Computed values

formula	space group	system	observed	theory	remark	defect formation energy [eV]
Sb2STe2	R3m	neutral Te vacancy (3-fold site), 35-atom cell, from the pure elements	-	PET-OMat-S+D3(BJ) (machine-learned potential)	-	1.39
Mn	Fm-3m	neutral C interstitial, 27-atom cell, from the pure elements	-	PBE	doubtful	-0.22
aluminum nitride (AlN)	-	neutral nitrogen-site vacancy in a sheet, N-rich case, periodic cell with 32 atoms	-	r2SCAN	doubtful: it includes the strain energy of another functional's geometry	5.56
In2PAs	P-4m2	neutral phosphorus-site vacancy, pure-element reservoirs, 32-atom supercell	-	PBEsol	-	2.55
SnSi4Ge5	Cm	neutral germanium-site vacancy (site 2 of 5), pure-element reservoirs, 30-atom supercell	-	PET-OMat-S (machine-learned potential)	-	2.52
cubic diamond (carbon)	-	neutral lattice vacancy, pure-element reservoirs, 54-atom supercell	C (graphite, P63/mmc): vacancy formation energy 7 eV (experimental estimate)	AIREBO (force field)	-	6.95
spinel nickel chromite	Fd-3m	neutral chromium-on-nickel antisite defect, pure-element reservoirs, 28-atom supercell	-	r2SCAN	doubtful: the cells may differ in a second way, such as a distortion that only some of them made, so their differences needn't come from the stated change	-1.71
barium antimonate (BaSb2O6)	P-31m	neutral antimony-site vacancy, pure-element reservoirs, 27-atom supercell	-	PBEsol	-	13.55
AlB2-type chromium diboride	P6/mmm	neutral boron-site vacancy, B-rich case, periodic cell with 24 atoms	-	PET-OMat-S (machine-learned potential)	-	0.32
Sc2MnGeTe5	P3m1	neutral tellurium-site vacancy (site 3 of 5), pure-element reservoirs, 36-atom supercell	-	LDA	doubtful: it includes the strain energy of another functional's geometry	3.77
Y2CoGa8	P4/mmm	neutral Ga vacancy (site 3 of 3), 33-atom cell, from the pure elements	-	PBE	-	1.07
GeSiO4	C2221	neutral oxygen-site vacancy (site 2 of 2), pure-element reservoirs, 24-atom supercell	-	PBE	-	3.86
TaNb4N5	P-6m2	neutral niobium-site vacancy (site 1 of 2), pure-element reservoirs, 40-atom supercell	-	r2SCAN	-	3.95
triiron silicide (Fe3Si)	Fm-3m	neutral iron-site vacancy (next to 8 Fe), Fe-rich case, periodic cell with 32 atoms	-	PET-OMat-S (machine-learned potential)	-	1.55
AgCu3Ni2Sn2	Pm	neutral Ag-on-Sn antisite (site 1 of 2), 32-atom cell, from the pure elements	-	r2SCAN	doubtful: it includes the strain energy of another functional's geometry	0.37
PbSnSe2	P1	neutral Se vacancy (site 4 of 6), 24-atom cell, from the pure elements	-	r2SCAN	doubtful: it includes the strain energy of another functional's geometry	2.26
Ge2Si	Pmn21	neutral Ge vacancy (next to 4 Si), 24-atom cell, Ge-rich	-	PET-OMat-S (machine-learned potential)	-	2.62
Pt5AlP	P4/mmm	neutral Al-on-P antisite, 28-atom cell, from the pure elements	-	PET-OMat-S (machine-learned potential)	-	-0.56
Ta2TiC3	I4/mmm	neutral Ta vacancy, 30-atom cell, from the pure elements	-	r2SCAN	doubtful: it includes the strain energy of another functional's geometry	4.97
HfZrNi2Sn2	R3m	neutral nickel-on-tin antisite defect (site 1 of 2), pure-element reservoirs, 24-atom supercell	-	MACE-MPA-0 (machine-learned potential)	-	2.48
Ge3Si3N8	Imm2	neutral silicon-on-germanium antisite defect (4-fold site), pure-element reservoirs, 28-atom supercell	-	MACE-MPA-0 (machine-learned potential)	-	-2.01
AuCu3-type YIn3	Pm-3m	neutral yttrium-site vacancy, In-rich case, periodic cell with 32 atoms	-	r²SCAN+D3(BJ)	doubtful	0.49
SnSi13	Cm	neutral silicon-site vacancy (site 12 of 13), Sn-rich case, periodic cell with 42 atoms	-	PBEsol	-	3.26
ScGe2SbTe5	P3m1	neutral antimony-on-scandium antisite defect, pure-element reservoirs, 36-atom supercell	-	rev-vdW-DF2	-	2.73
NaInOS	Pmm2	neutral oxygen-site vacancy, pure-element reservoirs, 32-atom supercell	-	MACE-MPA-0 (machine-learned potential)	-	3.68
TiNbSi4	Amm2	neutral titanium-site vacancy, pure-element reservoirs, 30-atom supercell	-	PBE	-	2.03
PtPd4	R-3m	neutral Pd vacancy (next to 9 Pd and 3 Pt), 35-atom cell, Pd-rich	-	PBEsol	-	1.26
C15b Laves phase MgCu4Sn	-	neutral copper-site vacancy, pure-element reservoirs, 24-atom supercell	-	PBEsol	-	1.19
GaAl2BN4	Pm	neutral nitrogen-site vacancy (next to 4 Al), pure-element reservoirs, 32-atom supercell	-	LDA	doubtful: it includes the strain energy of another functional's geometry	5.93
Zn2Ga3AlO8	R-3m	neutral Ga-on-Zn antisite, 28-atom cell, from the pure elements	-	MACE-MPA-0 (machine-learned potential)	-	-0.11
iron(III) tantalate (FeTaO4)	P21/c	neutral oxygen self-interstitial, pure-element reservoirs, 36-atom supercell	-	PBE	doubtful	1.53
α-cristobalite silica	P41212	neutral helium interstitial, Si-rich case, periodic cell with 24 atoms	-	r2SCAN	-	0.25